[GGA-PBEsol] chalcopyrite InCuS2(110) surface in I-42d, 3.9 Å thick film: calculated band-gap energy = 1.40 eV; vs observed: bulk InCuS2 (chalcopyrite, I-42d): band gap 1.5 eV